First-principles data

Crystal & Symmetry & Method & Bulk modulus [GPa] \\
\hline
titanium orthosilicate & P2 & PBEsol & 13 \\